Simulation summary

- SrAu4In (F-43m), K substituting for Sr, 25% K: DFT-LDA electronic density of states near the Fermi level (within about 0.4 eV) 0.496 states/eV per atom